an O-for-As substituted dangling-bond site (one As, one Ga and one In back-bond) near the interface of Al2O3 on the As-terminated In0.5Ga0.5As(001) surface (in In0.5Ga0.5As, 1.3 Å from the lower As-terminated In0.5Ga0.5As(001)/Al2O3 interface (no. 2)) was studied in TASK (remark: one site in one model; one charge is only metastable; the defect moves or rebonds away from this site; the same calculation in HSE06 missed its lab check), where its defect transition level (+2/0) above EV of In0.5Ga0.5As equals -1.03 eV and its defect transition level (0/-1) above EV of In0.5Ga0.5As equals -0.24 eV.